CsSi13P3 in Pmmn, no. 59 / r²SCAN+rVV10, with faces that a learned potential relaxed and DFT didn't / E_form of a 5 nm particle from MLFF-relaxed slabs not re-relaxed in DFT: 0.013 eV per atom
Ni12Pd4B in Im-3m, no. 229 / DFT-r2SCAN / E_f: 0.01 eV per atom
Mg11V10O21 in C2/m, no. 12 / DFT-HSE06 / computed Eg^dir: 3.17 eV
FeCo2P3 in Pnma, no. 62 / DFT-r2SCAN / rigidity modulus: 137 GPa / E: 339 GPa
Zr2Si2SbTe in P4mm, no. 99 / DFT-r2SCAN / magnetic moment: 0.00 μB/atom
Mo4Cr4Tc4Si23 in P1, no. 1 / DFT-r2SCAN / cell volume per atom: 12.8 A^3/atom
Li3ScO3 in R-3, no. 148 / r²SCAN+rVV10 / bulk modulus K: 113 GPa
CdGa3As3Te in P63mc / DFT-r2SCAN / E_f: -0.40 eV per atom
LiMg2NiO4 in Cmce, no. 64 / r²SCAN+U (remark: the magnetic order is undecided) / largest atomic magnetic moment: 1.14 Bohr magnetons / saturation magnetic polarisation Js: 0.00 T / ferromagnetic stabilization energy relative to the lowest competing magnetic order: 0.0 meV per magnetic atom
wurtzite SiC / r²SCANh / E_f: -0.31 eV per atom; vs experimental value: SiC (phase not stated): formation enthalpy = -65.3 kJ/mol (298 K)
Tl2WO6 in C2/c, no. 15 / DFT-HSE06 / magnetic moment: 0.00 μB/atom
SrY11Zn2S10 in P21/m, no. 11 / DFT-r2SCAN / computed band gap: 0.00 eV